[HSE06] trigonal Rb3BiV2O8 (P-3m1): calculated energy band gap = 4.6 eV
[r2SCAN] CoNi3Al4 (P4/mmm): principal EFG component Vzz at the Co site = 0.55 ×10²¹ V/m², η of the EFG at Co = 0.00, magnitude of the Co quadrupole coupling constant = 5.61 MHz, highest Co NQR frequency = 1.20 MHz
[r2SCAN+rVV10] BaPtBiSb (Cmcm): volume per atom = 29 Å³ per atom
[r2SCAN] cubic BaSrMg2 (Fm-3m): average QTAIM atomic volume of Ba = 35.6 Å³, average QTAIM atomic volume of Sr = 26.8 Å³, average QTAIM atomic volume of Mg = 47.6 Å³